DFT results

Q: What does r2SCAN+rVV10 give for Ni incorporated on the Fe sublattice (12-fold site) in epsilon-Fe5Al8 (1 out of 10)?
A: The density of states within about 0.4 eV of the Fermi energy is 0.384 states/eV per atom, the spin polarisation near the Fermi level is -36.75 %, the net magnetic moment of the simulation cell (spin only) is 14.72 Bohr magnetons and the maximum local spin moment is 2.249 Bohr magnetons.

Task: estimate the HSE12 result for neutral C in an interstitial position in MoRh7 (space group Fm-3m) (cell size N_atoms = 32).
Answer: density of states within about 0.4 eV of the Fermi energy 0.672 states/eV per atom

Task: estimate the HSE12 result for Hf3C (space group P6322).
Answer: density of states within about 0.4 eV of the Fermi energy 0.524 states/eV per atom

Task: estimate the DFT (PBEsol) result for Pd incorporated on the Ni sublattice (site 1 of 2) in Ni3Al2 (space group Fdd2) (1 out of 18).
Answer: density of states within about 0.4 eV of the Fermi energy 0.622 states/eV per atom

Task: estimate the hybrid DFT (HSE06) result for neutral antisite In on the Ga sublattice (site 3 of 3) in Ba2In3Ga4Sn (space group P-4m2) (cell size N_atoms = 30).
Answer: density of states within about 0.4 eV of the Fermi energy 0.288 states/eV per atom

Task: estimate the OFR2 result for Ta2Nb9 (space group C2/m).
Answer: density of states within about 0.4 eV of the Fermi energy 1.430 states/eV per atom

Task: estimate the DFT (PBEsol) result for Y incorporated on the Sc sublattice (12-fold site) in Sc6Sn2Si (space group P31m) (1 out of 18).
Answer: density of states within about 0.4 eV of the Fermi energy 1.327 states/eV per atom

Task: estimate the HSE03 result for Ge incorporated on the Al sublattice in Mg6ZnAl (space group P-6m2) (1 out of 6).
Answer: density of states within about 0.4 eV of the Fermi energy 0.335 states/eV per atom